Compound  Case  Theory  Remark  Result
Co substituting for Al at the coincidence interface of Al3Sc(111) with two sheets of graphene  one solute atom per 0.87 nm², matched at 3:16 surface cells, rotated by 30°, graphene strained by 1.8% and 1.8%  rev-vdW-DF2  not checked against measurements; an idealized interface, with no sites tried inside the graphene  segregation energy at the most stable site, relative to a substitutional site in bulk Al₃Sc (negative = favorable segregation) 0.51 eV
Zn on the Al sublattice at the Σ5 (310)[001] symmetric tilt GB of Cu3Au-type Al₃Sc  substituting on the most compressed Al site, one solute atom per 1.06 nm²  DFT-r2SCAN  not checked against measurements  bulk-to-segregation-site energy difference for the solute, substitutional in bulk Al₃Sc as reference (negative = exothermic segregation) -0.12 eV
Sc-site Ru at the commensurate Al₃Sc(111)/TiN(111) heterointerface, N-terminated on the TiN side  one solute atom per 0.87 nm², matched at 1:4 surface cells, rotated by 0°, TiN strained by -3.4% and -3.4%  DFT-r2SCAN  not checked against measurements; an idealized interface, with no sites tried inside the TiN  segregation energy at the most stable site, relative to a substitutional site in bulk Al₃Sc (negative = favorable segregation) -0.44 eV
Ru substituting for Al at the coincidence interface of Al3Sc(111) with Ti(0001)  substituting for Al 1.2 Å from the interface plane, one solute atom per 0.87 nm², matched at 1:4 surface cells, rotated by 0°, Ti strained by -1.6% and -1.6%  DFT-r2SCAN  not checked against measurements; an idealized interface, with no sites tried inside the Ti  bulk-to-segregation-site energy difference for the solute, substitutional in bulk Al₃Sc as reference (negative = exothermic segregation) 0.35 eV
Cu substituting for Sc at the coincidence interface of Al3Sc(111) with Ru(0001)  one solute atom per 0.87 nm², matched at 3:13 surface cells, rotated by 16.1°, Ru strained by 2.7% and 2.7%  DFT-PBEsol  not checked against measurements; an idealized interface, with no sites tried inside the Ru  segregation energy at the most stable site, relative to a substitutional site in bulk Al₃Sc (negative = favorable segregation) -1.42 eV